Computed values

With r2SCAN+U, we obtain for the (110) double perovskite barium manganese tungstate surface a surface energy of 0.99 J m⁻².

Calculations on the (0001) surface of Ra3Sb2O8 (R-3m) with DFT (r2SCAN) yield a surface energy of 0.54 J m⁻².

Calculations on the (01-15) Mg2TeSe surface (#160) with DFT (r2SCAN) (remark: may be polar) yield a surface energy of 0.58 J m⁻².

With DFT (r2SCAN), we obtain for the (100) surface of Mg2CdSe3 (Cmc21) a surface energy of 0.43 J m⁻².

Calculations on the (201) surface of Zr2Ni2In (P4/mbm) (no spin) with DFT (r2SCAN) yield a surface energy of 1.70 J m⁻².

With r2SCAN+rVV10, we obtain for the (201) Sc2Ge surface (#62) (remark: perhaps lowered by a distortion) a surface energy of 1.61 J m⁻².

With DFT (r2SCAN), we obtain for the (210) HgPd surface (#198) a surface energy of 0.82 J m⁻².

With DFT (r2SCAN), we obtain for the (40-3) In3PdSr2 surface (#8) a surface energy of 0.74 J m⁻².